First-principles data

Formula & Space group & Functional & Remark & Result \\
\hline
Rh3CoAs4 & Pm, #6 & r2SCAN meta-GGA & - & log moment slope with log volume 2.39; hydrostatic bulk modulus 159 GPa \\
InRh4Ti3 & Pmma, #51 & r2SCAN meta-GGA & - & formation energy -0.76 eV/atom \\
Dy4B4O11F2 & C2/c, #15 & r2SCAN meta-GGA & - & distance to the next valence band 0.00 eV \\
Ga5CuBa2 & Cmcm, #63 & r2SCAN meta-GGA & - & states at the Fermi level per eV per atom of its element (Ba 5d) 0.41; states at the Fermi level per eV per atom of its element (Cu 3d) 0.066; states at the Fermi level per eV per atom of its element (Ga 4s) 0.028; states at the Fermi level per eV per atom of its element (Ga 4p) 0.38 \\
MgFr2Te2 & Ibam, #72 & r²SCAN+rVV10 & - & hole mass (along b) 1.1 m_e; hole mass (along c) 1.2 m_e; hole mass (along a) 2.2 m_e \\
C10H9CuN3O6PV & P-1, #2 & r²SCAN+rVV10 & - & formation energy -0.63 eV/atom \\
Rb2PaNpTe4 & P2/m & r²SCAN+rVV10 & - & site moments (Pa) 1.47 μB; site moments (Np) 3.92 μB \\
AgZn14Al & Amm2 & r2SCAN meta-GGA & metallic, and in good metals electrons carry most of the heat & bulk over shear modulus 2.10; longitudinal sound speed 3.95 km/s; transverse sound speed 2.13 km/s; mean sound speed 2.38 km/s; Debye temperature 288 K; minimum lattice thermal conductivity 0.76 W/(m K) \\